First-principles data

Calculations on the Mn-Co compound Mn5Co24 (I-43m) with r²SCAN yield a D(EF) of 0.78 per eV per atom.